Simulation summary

SrZn2InGa (#107) by r²SCAN -> unit-cell edge length a 4.423 Å, c lattice constant 11.29 Å
Fe2TlS2 (#139), Co dopant on a Fe site (CoFe), 1 in 10 by r²SCAN -> unit-cell edge length a 3.646 Å, c lattice constant 13.09 Å, average bond length at the dopant site (4 nearest neighbors) 2.188 Å, change in average atomic volume -0.071 %
ZrNbCo4 (#216), Sc dopant on a Zr site (ScZr), 1 in 4 by r²SCAN -> unit-cell edge length a 6.849 Å, average bond length at the dopant site (16 nearest neighbors) 2.862 Å, change in average atomic volume -0.441 %
zincite (ZnO), Na dopant on a Zn site (NaZn), 1 in 18 by r²SCAN -> unit-cell edge length a 3.250 Å, c lattice constant 5.245 Å, average bond length at the dopant site (4 nearest neighbors) 2.189 Å, change in average atomic volume 0.928 %
Cd5Zn5S8Te2 (P1) by r²SCAN -> unit-cell edge length a 4.096 Å, b 8.188 Å, c lattice constant 14.66 Å
In3Ga2AlSb6 (#3), Ge dopant on a Ga site (GeGa), 1 in 4 by r²SCAN -> unit-cell edge length a 6.382 Å, b 6.395 Å, c lattice constant 10.04 Å, average bond length at the dopant site (4 nearest neighbors) 2.748 Å, change in average atomic volume 1.253 %
Ca2AgZn5 (P21/m) by r²SCAN -> unit-cell edge length a 4.341 Å, b 9.044 Å, c lattice constant 8.385 Å
ScRhAu2 (#119), Cu dopant on an Au site (CuAu) (site 2 of 2), 1 in 16 by r²SCAN -> unit-cell edge length a 4.068 Å, c lattice constant 8.019 Å, average bond length at the dopant site (12 nearest neighbors) 2.818 Å, change in average atomic volume -0.853 %
ordered Sr0.5Ca0.5O2 (#5), Ba dopant on a Ca site (BaCa), 1 in 9 by r²SCAN -> unit-cell edge length a 7.082 Å, b 3.722 Å, c lattice constant 7.285 Å, average bond length at the dopant site (8 nearest neighbors) 2.709 Å, change in average atomic volume 1.108 %
Cu3AsS4 (#215), Ag dopant on a Cu site (AgCu), 1 in 12 by r²SCAN -> unit-cell edge length a 5.290 Å, average bond length at the dopant site (4 nearest neighbors) 2.481 Å, change in average atomic volume 1.928 %
Y2IrNi (#225) by r²SCAN -> unit-cell edge length a 6.791 Å
Ti5GeSi2 (#69) by r²SCAN -> unit-cell edge length a 9.293 Å, b 9.294 Å, c lattice constant 11.48 Å
ordered GeS0.25Se0.5Te0.25 (#99) by PBEsol -> unit-cell edge length a 3.976 Å, c lattice constant 11.33 Å, ρ 5.638 g/cm3, mean nearest-neighbour distance 2.609 Å, Ge–neighbour distance averaged over the 5 closest atoms 2.780 Å
Y2PtSi (#38) by r²SCAN -> unit-cell edge length a 4.169 Å, b 3.986 Å, c lattice constant 10.75 Å
La3Cu3Bi4 (#220), Sb dopant on a Bi site (SbBi), 1 in 16 by r²SCAN -> unit-cell edge length a 10.07 Å, average bond length at the dopant site (3 nearest neighbors) 2.724 Å, change in average atomic volume -0.331 %
La12InSn3 (#123) by r²SCAN -> unit-cell edge length a 5.052 Å, c lattice constant 20.21 Å
Ti2Mo2C3 (#166) by r²SCAN -> unit-cell edge length a 3.017 Å, c lattice constant 29.45 Å
InSbTe2 (#166) by PBEsol -> unit-cell edge length a 4.416 Å, c lattice constant 21.89 Å, ρ 6.628 g/cm3, mean nearest-neighbour distance 3.113 Å, shortest interatomic distance 3.091 Å
In5GaP2Sb4 (#25) by r²SCAN -> unit-cell edge length a 4.424 Å, b 4.438 Å, c lattice constant 18.82 Å
Rb2CaZn2Se4 (#12) by HSE06 -> unit-cell edge length a 16.02 Å, b 4.178 Å, c lattice constant 8.150 Å, ρ 4.241 g/cm3, mean nearest-neighbour distance 2.738 Å, angle β between the conventional lattice vectors a and c 109.2 °
Sc2CoSi2 (#12), Bi dopant on a Si site (BiSi) (next to 1 Co, 7 Sc and 1 Si), 25% Bi by r²SCAN -> unit-cell edge length a 10.08 Å, b 3.997 Å, c lattice constant 9.904 Å, average bond length at the dopant site (9 nearest neighbors) 2.910 Å, change in average atomic volume 8.527 %
ordered Hg0.25Zn0.75S0.25Se0.75 (#1), Cl dopant on a Se site (ClSe) (next to 4 Zn), 1 in 12 by r²SCAN -> unit-cell edge length a 4.024 Å, b 7.055 Å, c lattice constant 7.143 Å, change in average atomic volume 2.083 %
Ba7Al4Ge9 (#42), Sn dopant on an Al site (SnAl) (4-fold site), 1 in 8 by r²SCAN -> unit-cell edge length a 10.43 Å, b 25.86 Å, c lattice constant 8.725 Å, average bond length at the dopant site (4 nearest neighbors) 2.748 Å, change in average atomic volume 0.862 %
arsenopyrite-type IrN2, S dopant on a N site (SN) (site 1 of 2), 1 in 32 by r²SCAN -> unit-cell edge length a 4.867 Å, b 4.922 Å, c lattice constant 4.911 Å, mean nearest-neighbor distance dNN of the dopant site 1.627 Å, change in average atomic volume 2.033 %
ordered RbBaAs0.5Sb0.5 (#99) by HSE06 -> unit-cell edge length a 5.840 Å, c lattice constant 8.438 Å, ρ 3.705 g/cm3, mean nearest-neighbour distance 3.387 Å, mean shortest distance from Rb to any other atom 3.494 Å
Mg2HfIn (#123), Ge dopant on an In site (GeIn), 1 in 8 by r²SCAN -> unit-cell edge length a 4.293 Å, c lattice constant 4.505 Å, average bond length at the dopant site (12 nearest neighbors) 3.054 Å, change in average atomic volume -1.306 %
ordered Sr0.5Ca0.5RhGe (#99), Ta dopant on a Ca site (TaCa), 1 in 4 by r²SCAN -> unit-cell edge length a 4.131 Å, c lattice constant 7.492 Å, average bond length at the dopant site (8 nearest neighbors) 2.755 Å, change in average atomic volume -2.111 %
FeCo4Ga3 (R-3m) by PBEsol -> unit-cell edge length a 3.994 Å, c lattice constant 19.67 Å
Ti2Ni (Fd-3m), Ag substituting for Ni, 1 in 8 by r²SCAN -> unit-cell edge length a 11.34 Å, average bond length at the dopant site (12 nearest neighbors) 2.786 Å, change in average atomic volume 2.509 %
CuAlSTe (#9), As dopant on a Te site (AsTe), 1 in 10 by r²SCAN -> unit-cell edge length a 7.984 Å, b 7.980 Å, c lattice constant 6.793 Å, average bond length at the dopant site (4 nearest neighbors) 2.399 Å, change in average atomic volume -1.050 %
Sc4HfPd5 (#123) by r²SCAN -> unit-cell edge length a 3.294 Å, c lattice constant 16.61 Å, ρ 8.206 g/cm3, mean nearest-neighbour distance 2.833 Å, shortest interatomic distance 2.814 Å
MoPt4Ni3 (C2/m) by r²SCAN -> unit-cell edge length a 5.413 Å, b 5.413 Å, c lattice constant 7.925 Å